Within GGA-PBEsol, the band of the Hf-Cl stretch of Cl bonded to Hf (the higher in wavenumber of 2 such; one mode per cell) at the reacting site after the step O-HfCl3* + MeOH → O-HfCl2(OMe)* + HCl (earlier: HfCl4 binds at O-H and loses Cl as HCl) on α-cristobalite SiO2(101) with 4.9 single silanols per nm² (1.6 nm² cell) (remark: such values missed their lab check in r2SCAN+rVV10; the product may have lower forms; less sure, as it couples to atoms that were held) is found to have a harmonic wavenumber of 368 cm-1.